Simulation summary

beta-silicon nitride, Zr<sub>Si</sub>, net spin 0 μB at charge 0 and 1 μB at charge -1 by HISS (remark: this method missed its lab check) => transition level above valence band (0/-1) 5.02 eV, transition level below conduction band (0/-1) 1.60 eV
zinc-blende GaP (F-43m), W on Ga's site, in its lowest form at each charge by r2SCAN meta-GGA (remark: not checked against measurements) => transition level above valence band (0/-1) 1.20 eV, pressure coefficient of the transition level's height above the valence band (0/-1) -8 meV/GPa, pressure coefficient of the transition level's depth below the conduction band (0/-1) -11 meV/GPa
Fe_Mo defect in a free-standing 2H-MoS<sub>2</sub> monolayer by rev-vdW-DF2 (remark: such values missed their lab check) => transition level above valence band (0/-1) 1.58 eV, transition level below conduction band (0/-1) 0.14 eV, transition level relative to the vacuum level (0/-1) -4.58 eV, transition level above valence band (-1/-2) 2.37 eV, transition level below conduction band (-1/-2) -0.64 eV, transition level relative to the vacuum level (-1/-2) -3.79 eV
interstitial Sn in amorphous AlN, mean over cells' lowest sites by r2SCAN meta-GGA (remark: not checked against measurements; a learned potential made the glass; a charge between them is left out, as it didn't stay on the guest) => transition level above valence band (+4/+2) 0.30 eV
BN (F-43m), C on N's site next to O on N's site, in its lowest form at each charge by DD-r²SCAN (remark: not checked against measurements) => transition level above valence band (+1/0) 0.66 eV, pressure coefficient of the transition level's height above the valence band (+1/0) -2 meV/GPa, pressure coefficient of the transition level's depth below the conduction band (+1/0) 6 meV/GPa
Al<sub>7</sub>InN<sub>8</sub> (#8), Au<sub>Al</sub>, an ordered alloy, on the 4b site with 4 N neighbours at a mean 1.90 Å by r²SCAN with HSE06 band edges (remark: spin-orbit coupling matters here, and is left out; less sure for a partly filled d or f shell; a charge may not be stable; a lower state may be missing; the host's gap may be too narrow) => transition level above valence band (+2/+1) 0.27 eV, transition level below conduction band (+2/+1) 4.26 eV
α-aluminum oxide, Si<sub>O</sub> by G0W0@r²SCAN + r²SCAN relaxation energies (remark: an unsure finite-size correction; the host's gap may be too narrow; not converged with the cell's size; not checked against measurements) => transition level above valence band (+6/+4) 2.10 eV, transition level above valence band (+4/+3) 5.09 eV, transition level above valence band (+3/+1) 5.47 eV
tetragonal BTO, Fe<sub>Ti</sub> by DD-RSH-CAM (remark: the perfect host is probably unstable at 0 K; less sure for a partly filled d or f shell; this method missed its lab check) => transition level above valence band (-1/-2) 3.31 eV, transition level below conduction band (-1/-2) 1.04 eV
Co_Te defect in a free-standing 2H-MoTe<sub>2</sub> monolayer by r²SCAN+rVV10 (remark: such values missed their lab check) => transition level above valence band (+1/0) 0.09 eV, transition level below conduction band (+1/0) 1.08 eV, transition level relative to the vacuum level (+1/0) -4.98 eV, transition level above valence band (0/-1) 0.94 eV, transition level below conduction band (0/-1) 0.23 eV, transition level relative to the vacuum level (0/-1) -4.13 eV
(O<sub>2</sub>)_Se defect in isolated 1L 1T-SnSe<sub>2</sub> by rev-vdW-DF2 (remark: one charge is never the lowest in HSE06 (negative U); such values missed their lab check) => transition level above valence band (+1/0) -0.20 eV, transition level below conduction band (+1/0) 0.91 eV, transition level relative to the vacuum level (+1/0) -6.38 eV
intralayer C interstitial in free-standing monolayer 1T-SnS<sub>2</sub> by r²SCAN+rVV10 (remark: the same atoms are lower as another defect; such values missed their lab check) => transition level above valence band (-1/-2) 2.62 eV, transition level below conduction band (-1/-2) -0.66 eV, transition level relative to the vacuum level (-1/-2) -4.50 eV
wurtzite gallium nitride, W<sub>i</sub>, net spin 2 μB at charge +2 and 1 μB at charge +1, in a metastable form at charge +2 by HSE06 hybrid DFT => transition level above valence band (+2/+1) 2.23 eV, transition level below conduction band (+2/+1) 0.99 eV
Al<sub>7</sub>BN<sub>8</sub> (#8), Ru<sub>B</sub>, an ordered alloy by r²SCAN with HSE06 band edges (remark: less sure for a partly filled d or f shell; the host's gap may be too narrow) => transition level above valence band (-1/-2) 4.11 eV, transition level below conduction band (-1/-2) 0.97 eV
m-zirconium dioxide, Ge<sub>Zr</sub>-O<sub>i</sub> associate, in its lowest form at each charge by DD-r²SCAN (remark: not checked against measurements) => transition level above valence band (0/-2) 2.76 eV, pressure coefficient of the transition level's height above the valence band (0/-2) -24 meV/GPa, pressure coefficient of the transition level's depth below the conduction band (0/-2) 26 meV/GPa
Se_Zr in free-standing monolayer 1T-ZrSe<sub>2</sub> by HSE06 hybrid DFT (remark: the defect holds the carrier little better than the perfect sheet does; such values missed their lab check) => transition level above valence band (+2/0) -0.30 eV, transition level below conduction band (+2/0) 1.51 eV, transition level relative to the vacuum level (+2/0) -6.48 eV
tetragonal PbTiO3 (P4mm), interstitial Ru by DD-RSH-CAM (remark: a lower state may be missing; less sure for a partly filled d or f shell; this method missed its lab check) => transition level above valence band (+1/0) 2.18 eV, transition level below conduction band (+1/0) 1.70 eV
4H-silicon carbide (#186), Ag<sub>Si</sub>, on the hexagonal site of Si, net spin 3 μB at charge 0 and 2 μB at charge -1 by DD-r²SCAN (remark: the spin is unsure) => transition level above valence band (0/-1) 1.66 eV, transition level below conduction band (0/-1) 1.84 eV
substitutional nitrogen impurity (N_O) in low-density (5.24 g cm⁻³) amorphous InGaZnO<sub>4</sub>, at an O site originally bonded to Zn at 2.02 Å, Zn at 2.04 Å, In at 2.22 Å, In at 2.23 Å by HSE06 hybrid DFT (remark: a learned potential made the glass; not checked against measurements, and a related check on crystals missed; one site in one model; includes a lasting rearrangement of the glass) => transition level above valence band (+1/-1) 1.57 eV
diamond cubic silicon, Be<sub>Si</sub>, net spin 0 μB at charge 0 and 1 μB at charge -1 by HISS (remark: the spin is unsure; this method missed its lab check) => transition level above valence band (0/-1) 0.14 eV, transition level below conduction band (0/-1) 1.28 eV [lab value: Si (Fd-3m): defect level above the valence band = 0.42 eV (for Be, acceptor)]
Ta on W's site in free-standing monolayer 2H-WSe2 by dielectric-dependent range-separated hybrid r²SCAN (remark: depends on the cell's size; such values missed their lab check) => transition level above valence band (0/-1) 0.82 eV, transition level below conduction band (0/-1) 1.76 eV, transition level relative to the vacuum level (0/-1) -4.95 eV
hexagonal lanthana, Zn<sub>i</sub> by r²SCAN with HSE06 band edges (remark: a lower state may be missing; r2SCAN misplaces the host's 4f levels; the host's gap may be too narrow) => transition level above valence band (+2/0) 3.54 eV, transition level below conduction band (+2/0) 1.74 eV, transition level above valence band (0/-3) 4.67 eV, transition level below conduction band (0/-3) 0.61 eV
isolated H adatom on an unsupported SnO monolayer by r²SCAN+rVV10 (remark: such values missed their lab check) => transition level above valence band (+1/-1) 1.77 eV, transition level below conduction band (+1/-1) 1.64 eV, transition level relative to the vacuum level (+1/-1) -4.08 eV
Y on W's site in free-standing monolayer 2H-WS2 by dielectric-dependent range-separated hybrid r²SCAN (remark: such values missed their lab check) => transition level above valence band (+1/0) 0.27 eV, transition level below conduction band (+1/0) 2.66 eV, transition level relative to the vacuum level (+1/0) -6.16 eV, transition level above valence band (0/-1) 1.27 eV, transition level below conduction band (0/-1) 1.65 eV, transition level relative to the vacuum level (0/-1) -5.16 eV
Ge<sub>4</sub>Se<sub>3</sub>S (#2), C<sub>i</sub>, an ordered alloy by DD-RSH-CAM (remark: a lower state may be missing; a charge may not be stable; this method missed its lab check) => transition level above valence band (+2/+1) 0.28 eV, transition level below conduction band (+2/+1) 1.14 eV, transition level above valence band (+1/0) 0.29 eV, transition level below conduction band (+1/0) 1.13 eV